formula; functional; remark; energy barrier for migration of aluminum self-interstitials parallel to [1-10] [eV]
Al self-diffusion along the Σ11 (113)[1-10] symmetric tilt grain boundary in fcc Al; GGA-PBEsol; "the same calculation in r2SCAN missed its lab check; may depend on the cell's width"; 0.06